Simulation summary

orthorhombic Zr2Cu2Al intermetallic [Cmmm, #65] was studied in r²SCAN, where its shear modulus equals 48.4 GPa, its Young's modulus equals 128 GPa, its Poisson coefficient equals 0.32, its mass density equals 6.63 g/cm^3, its bulk modulus equals 116 GPa and its universal anisotropy equals 1.3.